Ba1 Br1 P1 Sr1 (space group R3m, rhombohedral), neutral strontium vacancy, 28-atom host supercell, chemical potentials taken from the elemental phases; r2SCAN meta-GGA; formation energy: 4.8 eV
Nb5 Ru6 Ta1 (space group Immm, orthorhombic), (010)-oriented surface, 10.3 Å slab; r2SCAN+SOC; density of states within about 0.2 eV of the Fermi level: 0.647 states/eV per atom
C2 Hf3 Te2 Zr1 (space group P3m1, trigonal); DFT (PBEsol); density of states within about 0.4 eV of the Fermi level: 0.237 states/eV per atom
Ge3 Ir2 Ti3 (space group P-62m, hexagonal), (10-10)-oriented surface, 12.2 Å slab; DFT (PBEsol); surface energy: 2.2 J/m2
C3 Si2 Ti1 (space group P3m1, trigonal), (11-20)-oriented surface, 4.7 Å slab; r2SCAN meta-GGA; mean distance to the nearest neighbour: 1.848 Å; distance between the film's outermost nuclei: 3.400 Å; shortest distance between two atoms: 1.786 Å
Cu2Ru3O8 (space group C2/m), (100) surface, 9.4 Å film; r2SCAN meta-GGA; density of states within about 0.2 eV of the Fermi level: 0.347 states/eV per atom; spin polarisation near the Fermi level: -69.04 %; largest spin moment on one atom: 1.191 μB
Cd1 Hg1 S2 (space group P3m1, trigonal), (11-20)-oriented surface, 8.3 Å slab; HSE06 hybrid DFT; ionization potential: 6.4 eV
Cs2 F5 O1 V1 (space group I4mm, tetragonal), (100)-oriented surface, 9.3 Å slab; HSE06 hybrid DFT; calculated smallest direct gap: 4.579 eV
Pt2 Sc1 Sr1 Zn1 (space group I-4m2, tetragonal), neutral interstitial oxygen, simulation box of 25 atoms; DFT-LDA; density of states within about 0.4 eV of the Fermi level: 0.480 states/eV per atom
YAgOSe (space group R-3m), (11-20) surface, 5.9 Å film; r2SCAN meta-GGA (remark: doubtful: the cells may differ in a second way, such as a distortion that only some of them made, so their differences needn't come from the stated change); surface energy: 0.7 J/m2
Ca1 Cl1 O1, neutral chlorine vacancy in a sheet, simulation box of 24 atoms; HISS (remark: doubtful); ionization potential: 8.3 eV
Sr2GeO4 (space group Fddd); r2SCAN+D3(BJ) (remark: doubtful: it includes the strain energy of another functional's geometry); formation energy: -2.8 eV/atom
Ge2 Pt2 Zn1, (11-20) film, thickness ≈ 9 Å, indices referred to the ordered cell; HISS; density of states within about 0.2 eV of the Fermi level: 0.206 states/eV per atom
Ni1 O4 V1 (space group C2/c, monoclinic), (110)-oriented surface, 9.0 Å slab; DFT (PBEsol) (remark: doubtful); electron affinity: 7.3 eV
Al2 Ba1 Te4 (space group P4/nbm, tetragonal), (100)-oriented surface, 12.7 Å slab; HISS; calculated smallest direct gap: 2.951 eV
Ir6 Mg5 Ti1 (space group Immm, orthorhombic); r2SCAN+D3(BJ); density of states within about 0.4 eV of the Fermi level: 0.474 states/eV per atom
Ge1 Y1 Zr1 (space group I4/mmm, tetragonal), (100)-oriented surface, 8.2 Å slab; vdW-DF3-opt1; density of states within about 0.2 eV of the Fermi level: 1.316 states/eV per atom
LiBeAs (space group P63mc), neutral Be vacancy, 72-atom cell; r2SCAN meta-GGA; mean outward shift of the defect site's first shell of neighbours: -0.147 Å; largest shift of a host atom: 0.534 Å
Mo5 W4 (space group I4/mmm, tetragonal), tungsten-site rhenium, 1 of 12 replaced; TPSS (remark: doubtful: it includes the strain energy of another functional's geometry); substitution energy: 0.1 eV
Ru3 Si2 Ta1 (space group P4/mmm, tetragonal); r2SCAN+SOC (remark: doubtful: it includes the strain energy of another functional's geometry); formation energy: -0.6 eV/atom
Cr2 K2 O7 (space group C2/c, monoclinic), neutral chromium vacancy, 44-atom host supercell, chemical potentials taken from the elemental phases; r2SCAN meta-GGA; formation energy: 14.1 eV
Fe5Ga (space group C2/m), (110) surface, 10.4 Å film; DFT (PBEsol); work function: 4.2 eV
In6Ga2As7Sb (space group Cm), neutral As-on-Ga antisite (site 2 of 2), 48-atom cell, from the pure elements; DFT (PBEsol); formation energy: 1.6 eV
Mo1 Ta1 W2 (space group F-43m, cubic), neutral tantalum vacancy, simulation box of 32 atoms; HSE06 hybrid DFT; density of states within about 0.4 eV of the Fermi level: 0.466 states/eV per atom